First-principles data

dissociation of adsorbed N2H4 into 2 adsorbed NH2 on Mo(321) at a Cl precoverage of 7.2 nm⁻², supercell area of 1.11 nm² / harmonic transition-state theory on rev-vdW-DF2 (remark: this method missed its lab check on clean surfaces' barriers; any barrier to entering the layer is left out) / common logarithm of the reaction probability per surface collision from the gas phase at 300 °C, layer blocking not included 0.0